With r2SCAN + SOC, we obtain for Cr4FeCuSe8 (F-43m) a spin contribution to the magnetization of 0.29 T.